Simulation summary

Task: estimate the r2SCAN+rVV10 result for LaRhBr [R-3m].
Answer: reflectivity at 450 nm 48 %, reflectivity at 550 nm 54 %, reflectivity at 633 nm 55 % and reflectivity at 650 nm 53 %

Q: What does r²SCAN give for In<sub>5</sub>Sn [C2/m]?
A: The reflectivity at 450 nm is 88 %, the reflectivity at 550 nm is 86 %, the reflectivity at 633 nm is 85 % and the reflectivity at 650 nm is 84 %.

Task: estimate the r²SCAN result for Ca5Pt2Ag2 [Cmce].
Answer: reflectivity at 450 nm 46 %, reflectivity at 550 nm 51 %, reflectivity at 633 nm 56 % and reflectivity at 650 nm 57 %

Q: What does r²SCAN give for Mg<sub>3</sub>Pt<sub>2</sub> [C2/m]?
A: The reflectivity at 450 nm is 63 %, the reflectivity at 550 nm is 67 %, the reflectivity at 633 nm is 72 % and the reflectivity at 650 nm is 73 %.

Task: estimate the r²SCAN result for AgAu7Ga3 [C2/m].
Answer: reflectivity at 450 nm 68 %, reflectivity at 550 nm 74 %, reflectivity at 633 nm 77 % and reflectivity at 650 nm 77 %

Task: estimate the r²SCAN result for SrRh2Zn [R-3m].
Answer: reflectivity at 450 nm 41 %, reflectivity at 550 nm 43 %, reflectivity at 633 nm 45 % and reflectivity at 650 nm 47 %

Q: What does r²SCAN give for Sc5Rh4Au [P4/mmm]?
A: The reflectivity at 450 nm is 29 %, the reflectivity at 550 nm is 41 %, the reflectivity at 633 nm is 60 % and the reflectivity at 650 nm is 62 %.

Task: estimate the r²SCAN result for TiCuGa [P6<sub>3</sub>/mmc].
Answer: reflectivity at 450 nm 44 %, reflectivity at 550 nm 48 %, reflectivity at 633 nm 52 % and reflectivity at 650 nm 53 %